First-principles data

crystal; symmetry; functional; remark; energy of mixing from Cd3ZnO4 and Mg3ZnO4 in the Cmmm structure [meV/atom]
MgCd2ZnO4; Cmmm; B3PW91; doubtful: it includes the strain energy of another functional's geometry; 91.38